Computed values

Within PBEsol, the (100) surface of NbMn4P2 (space group P42/mnm) (13.4 Å film) (remark: doubtful) is found to have a net moment of 0.33 μB per atom.